First-principles data

According to PBE0-D3(BJ)/SMD//B3LYP-D4, the aqueous oxidation of the Si-H bond of SiH-H on an edge of a ten-atom cage cut from silicon and capped with H, as on a (100) face (a cluster model of silicon) by H2O2 (3 further explicit waters, etchant at 1 mol/L, multistep oxidation) (remark: this method missed its lab check; the change with temperature is unreliable) has a log10 k (Eyring, per bond, k in s⁻¹, 80 °C, 1 M etchant) of -6.9. At the LAK level, YNiSi in Pnma (r2SCAN structure, axes b < a < c) shows a ballistic conductance per unit area across the (111) plane of 0.546 ×10¹⁵ S/m². At the HISS level, an undercoordinated Si site (three C neighbors, one dangling bond) to which F has been added near the boundary between SiO2 and the polar planes of 4H-SiC (model 2) (0.8 Å inside 4H-SiC from interface 1, SiO2/4H-SiC on the (0001) Si face) (remark: one site in one model; the site was built around H, so may be tight; a lower structure may be missing; not checked against measurements) shows an Eb(F) at constant q = 0 (vs. free F atom, Eb > 0 means bound) of 6.17 eV, a F binding energy Eb (vs. free atom, positive = bound, EF at the 4H-SiC VBM) of 4.09 eV, an E_bind(F) (isolated-atom reference, exothermic positive, EF at midgap of 4H-SiC) of 5.93 eV and a binding energy with respect to free atomic fluorine for a Fermi level at the 4H-SiC conduction-band edge (positive means favourable) of 5.93 eV. According to HSE06 on r²SCAN geometries, an O atom (neighbours Ga at 1.81 Å (which has 3 O), Ga at 2.07 Å (5 O), In at 2.16 Å (5 O), Zn at 2.34 Å (5 O); 3.1 Å from the defect) at an O vacancy (charge +1; the missing O was bonded to 2 Ga and 1 Zn; nearest metals Ga at 1.6 Å, Ga at 1.8 Å, Zn at 2.5 Å, Ga at 3.4 Å and Zn at 3.5 Å) in amorphous In-Ga-Zn oxide (In:Ga:Zn = 1:3:6) (remark: not checked against measurements; a learned potential made the glass; this form is never the stable one in HSE06) has a one-third of the trace of the ¹⁷O hyperfine tensor of -15.1 MHz, a smallest-magnitude ¹⁷O A-tensor principal component of -1.3 MHz, a ¹⁷O hyperfine tensor eigenvalue of second-largest magnitude of -1.6 MHz and a ¹⁷O hyperfine tensor eigenvalue of greatest magnitude of -42.5 MHz. At the rev-vdW-DF2//PBE0-D3(BJ) level, the gas-phase reaction Mo(CH2CHCH2)4 → Mo(CH2CHCH2)3 + CH2CHCH2 (remark: not checked against measurements) shows a ΔH_rxn at 298 K of 207.1 kJ mol⁻¹. According to HSE06, a tungsten interstitial defect in monoclinic ZrO2 in P21/c (each chemical potential set to the energy per atom of the pure element) (remark: a lower state may be missing; a hybrid suits this metal reservoir poorly; not checked against measurements) has an E_f(q = +1, EF = E_VBM) of 2.44 eV and an E_f(q = 0, EF = E_VBM) of 6.72 eV. According to RPA+rSE@PBEsol//r²SCAN+rVV10, SiH2Cl2 on clean anatase TiO2(101) (adsorbed without dissociation, 0.86/nm²) (remark: not checked against measurements; at best metastable, as a reacted form is lower in r2SCAN+rVV10) has an adsorption energy, negative when adsorption is favourable of -0.82 eV. At the LDA level, perovskite-type SrHfO3 ((111) film at 0% biaxial strain, space group Pnma, pseudocubic axes a ≤ b ≤ c) (remark: the same calculation in PBEsol on the r2SCAN+rVV10 structure missed its lab check) shows an electronic dielectric constant along a of 4.44, an ε∞ along b of 4.47 and an optical-frequency dielectric constant for E ∥ c of 4.47. At the ωB97M-V/SMD//B3LYP-D4 with no outer waters level, the formation of [MoF4(H2O)2] and H2O from [MoF3(OH)(H2O)2] and HF in aqueous solution (remark: not checked against measurements, and ωB97M-V/SMD's mean absolute error on binding constants is 8.1 log units; a structure keeps a stray imaginary mode) shows a log_10 K (25 °C) of 4.2 and a standard-state reaction Gibbs free energy (25 °C) of -24.0 kJ mol⁻¹. At the PW6B95-D3(BJ)//ωB97X-D3(BJ) level, the addition MoO2Br2(g) + BH3(g) → MoH(O)(BH2O)Br2(g) (remark: not checked against measurements) shows an enthalpy of the singlet transition state for step 2 of 2 relative to the separated reactants at 298 K of -62.5 kJ mol⁻¹. At the r²SCAN+rVV10 level, isolated Pt atom on substrate-free single-layer h-BN with a 21.8° misorientation tilt boundary of pentagons and heptagons having homonuclear B-B bonds (adsorption site on approach from below) (remark: this method missed its lab check) shows a height above the mid-plane of the sheet of -2.10 Å. According to HSE06, lutetium-doped ZrO2 in the polar Pca2_1 phase, Lu on 6.25% of cation sites with compensating V_O on 1.56% of O sites (unstressed, one Zr30Lu2O63 special quasi-random structure, single-domain, long axis labelled 1, positive 3 along the polarization relative to the fluorite parent phase) (remark: not checked against measurements) has a stiffness matrix element C11 of 339 GPa, a stiffness matrix element C22 of 391 GPa, a stiffness matrix element C33 of 391 GPa, a stiffness matrix element C23 of 130 GPa, a stiffness matrix element C13 of 102 GPa and a stiffness matrix element C12 of 134 GPa. At the r²SCAN + Kubo-Greenwood on PBEsol geometries level, structurally amorphous Cu80P20 (melt-quenched, frozen ions) (remark: this method missed its lab check on glasses; a learned potential made the glass) shows a residual dc resistivity of 157 uOhm cm. At the harmonic transition-state theory on rev-vdW-DF2 level, Mo(NO)(a) → Mo(a) + NO(a) on the (321) face of molybdenum (remark: this method missed its lab check on barriers) shows a log10 of the reverse rate constant in s⁻¹ at 300 °C, per site at unit coverages of 9.7. At the ωB97M-V//r²SCAN+rVV10 level, atomic Cl adsorbed on zinc-blende ZnS(110), with one H2S for each top Zn, a third of them split into SH and H (coverage 0.82 per nm², reacted: on 1 Zn, H2S came loose from the slab, and in the surface 1 S-Zn bond opened) (remark: not checked against measurements; the surface is metastable, as it has a lower form; other products may be lower) shows an E_ads for reactive adsorption from the gas phase (negative if exothermic) of -1.52 eV. At the PBEsol level, a rutile-type TiO2–GeO2 superlattice with (001) interfaces (alternating 3 and 3 cation planes, zero stress) (remark: not checked against measurements) shows an energy with respect to 0.5 rutile TiO2 + 0.5 rutile GeO2 of 91.6 meV per formula unit. At the PBEsol level, TaLiO3 in R3c (LiNbO3-type phase, under pure shear stress on (0001) along [-1100]) shows a shear component of the Cauchy stress at an imposed shear strain of 1.4% of 1.32 GPa, a shear component of the Cauchy stress at an imposed shear strain of 3.5% of 3.37 GPa, a shear component of the Cauchy stress at an imposed shear strain of 7% of 6.77 GPa, a shear component of the Cauchy stress at an imposed shear strain of 10.5% of 9.77 GPa, a shear component of the Cauchy stress at an imposed shear strain of 14% of 12.1 GPa and a shear component of the Cauchy stress at an imposed shear strain of 15.8% of 12.6 GPa. According to TASK on r²SCAN+rVV10 geometries, MoS2 (2H polytype, P63/mmc) containing 7.7×10²⁰ Ta atoms per cm³ on 4.17% of its Mo lattice sites (ordered uncharged dopants in a bulk layered crystal, r2SCAN+rVV10-optimized lattice of the undoped material, spin-orbit effects ignored) (remark: the same calculation in HSE06 missed its lab check) has an optical effective mass of holes m*_opt of 0.860 m₀ and a bare plasma energy of 1.11 eV. According to HSE06 on r²SCAN+rVV10 geometries, wz-GaN with a cation-site B concentration of 8.33% ((0001) epitaxial film, -3% biaxial strain, alloy modeled by one Ga44B4N48 SQS, polarization reversal of 48 formula units along the lowest path found without constraints) (remark: not checked against measurements) has a polarization switching barrier of 118.8 meV per formula unit. According to HSE06-D3(BJ)//r²SCAN+rVV10 with a ωB97M-V cluster correction, the reaction O-H* + GaMe3 → O-GaMe2* + CH4 (first ligand exchange) on amorphous SiO2 with 4.1 OH per nm² (1.45 nm² cell) (remark: not checked against measurements; one patch of a glass that a learned potential made) has an initial-state adsorption energy ΔE_ads (negative if energetically favourable) of -0.78 eV, a reaction energy after byproduct desorption, relative to the separated reactants of -1.68 eV, a reaction energy from isolated reactants to adsorbed products (before desorption) of -1.78 eV and a gaseous product desorption energy of 0.10 eV. At the transition-state theory on optB88-vdW//r²SCAN+rVV10 level, (1-ethyl-1,4-cyclohexadiene)(ethylbenzene)ruthenium adsorbed on a full inhibitor layer of butanal (bound by butanal → C4H7O* + ½ H2; 5.6 per nm²) on bare (100) face of TiN (lateral cell area: 1.78 nm²) (remark: not checked against measurements; its electronic state is in doubt; with estimated vibrations) shows a log10[k_des,mol (s⁻¹)] at 150 °C of 10.2, a log10[k_des,mol (s⁻¹)] at 250 °C of 11.9 and a log10[k_des,mol (s⁻¹)] at 350 °C of 13.1. According to rev-vdW-DF2//r²SCAN+rVV10, the etch reaction LaF3(s) + THF(g) → LaF3(THF)(g) of bulk crystalline LaF3 in P-3c1 (remark: only r2SCAN+rVV10 has a lab check's verdict) has an overall reaction energy per atom removed of 2.96 eV. According to transition-state theory on r²SCAN+rVV10, the reaction [C4H9S]* + HfCl4 → Cl* + [C4H9S]HfCl3 at a full inhibitor layer of butanethiol (bound by BuSH → C4H9S* + H*; 5.1 per nm²) on clean (001) surface of C54-TiSi2 (1.57 nm² supercell, gas pressure 10 Pa) (remark: not checked against measurements; a higher saddle may lie on the way; from a constrained structure, not a true saddle; other bonds change too; the slab has a lower form; with estimated vibrations) has a log10(net TOF / s⁻¹) at 150 °C, without competing reactions of -27.0, a log10(net TOF / s⁻¹) at 250 °C, without competing reactions of -22.0 and a log10(net TOF / s⁻¹) at 350 °C, without competing reactions of -18.5. At the r²SCAN-D4//ωB97X-D3(BJ) level, gaseous HNEt2 (name: diethylamine) (remark: this method's mean absolute error is over its lab check's limit) shows a vertical ionisation energy (VIE) of 8.43 eV. At the r²SCAN-D4/SMD//B3LYP-D4 level, Si–O bond cleavage in Si(OSiH3)3-OSiH3 (a cluster model of SiO2) by H3PO4 in aqueous solution (associative pathway, 3 additional explicit waters, etchant concentration 1 mol/L) (remark: this method missed its lab check; the change with temperature is unreliable) shows a log10 k (Eyring, per bond, k in s⁻¹, 80 °C, 1 M etchant) of -0.4 and a log10 k (Eyring, per bond, k in s⁻¹, 160 °C, 1 M etchant) of -0.2. According to a collision-limit estimate on r²SCAN-D4//PBE0-D3(BJ), the gas-phase reaction Cr(hfac)3 → Cr(hfac)2 + hfac (hfac: hexafluoroacetylacetonato) (remark: not checked against measurements) has a maximum possible log10 k∞ at 200 °C, k∞ in s⁻¹ of -18.1, a maximum possible log10 k∞ at 300 °C, k∞ in s⁻¹ of -11.1 and a maximum possible log10 k∞ at 400 °C, k∞ in s⁻¹ of -6.1. According to rev-vdW-DF2, the reaction Br2* → 2 Br* on Mo/Si-terminated tetragonal MoSi2(110) (remark: this method missed its lab check; no saddle, as the path falls straight to the products; a reactant or product has no intact minimum) has an energy of the highest point on the proposed path relative to the gas-phase reactant of -3.45 eV. At the rev-vdW-DF2 level, an ordered monolayer of the carboxylic acid C12H24O2 (R-COOH → RCOO* + ½ H2, R = undecyl) on bare Cu(111) (3.64 molecules per nm², 1 per cell) shows a gauche defect count of the molecular tails of 0 per cell, an average number of bonds between adsorbate and surface, Nb of 2 per molecule and an avg. bond length, adsorbate O to substrate Cu of 2.00 Å. At the PBE0-D3(BJ)//ωB97X-D3(BJ) level, the reactant complex of the gas-phase ligand exchange Ru(dmpd)2 + Al(CH3)3 → Ru(dmpd)(CH3) + Al(dmpd)(CH3)2 (singlet; dmpd: 2,4-dimethylpentadienyl) (remark: not checked against measurements) shows an enthalpy change from the free reactants at 298 K of -32.6 kJ mol⁻¹. At the DD-RSH-CAM level, a phosphorus interstitial defect in sinoite (Si2ON2) (remark: a lower state may be missing; the host's gap may be too wide; this method missed its lab check) shows a (0/-1) thermodynamic transition level above the valence band edge of 4.53 eV, a (0/-1) thermodynamic transition level below the conduction band edge of 3.57 eV, a (-1/-3) thermodynamic transition level above the valence band edge of 6.68 eV and a (-1/-3) thermodynamic transition level below the conduction band edge of 1.43 eV. At the DD-r²SCAN level, O on C's site in 4H-SiC in P63mc (in its lowest form at each charge) (remark: not checked against measurements) shows an Ω_rel for q = +1 with EF at the valence-band maximum of 1.3 Å³, a relaxation volume ΔV_rel of the +1 charge state, Fermi energy at the conduction band edge of 1.8 Å³, a formation energy shift per percent of tensile biaxial (001) strain, q = +1, at EF = EV of -113 meV/%, a strain derivative of the defect formation energy for uniaxial stress along [100] (tensile strain positive), charge state +1, EF at the VBM, minimum over defect orientations of -81 meV/% and a max ∂E_form/∂ε for [100] uniaxial stress, tension positive, maximum taken over orientations, charge state q = +1, εF = VBM of 27 meV/%. At the HSE06 level, Co migration by the interstitial mechanism in InGaZnO4 in P2/m (with its cations ordered, path: the lowest for long-range travel along one line, charge +2) (remark: a rival form or path lies close; not checked against measurements) shows a migration volume (positive if pressure raises the barrier) of -1.3 Å³.